Q: What does r²SCAN molecular dynamics give for the recoil ejection of HfF from the surface of initially bare monoclinic HfO2(-111), then modified (O replaced by 2 F: 0.8 per nm²) (kick along the outward normal to the group HfF as a whole with ligands that it shared with its neighbours, which has 5 Hf-O, 1 Hf-F and 1 F-Hf bonds to the surface and whose Hf lies 1.23 Å below the highest atom, 1.31 nm² cell at 0 K, one trajectory after a recoil of 19.28 eV) (remark: may be off, as the trajectory didn't conserve energy well)?
A: The kinetic energy of HfF along the surface normal at t = 146.69 fs is 1.94 eV, the kinetic energy of HfF along the surface normal at t = 186.24 fs is 1.62 eV, the kinetic energy of HfF along the surface normal at t = 226.66 fs is 1.19 eV, the kinetic energy of HfF along the surface normal at t = 275.3 fs is 1.07 eV and the kinetic energy of HfF along the surface normal at t = 327.47 fs is 1.05 eV.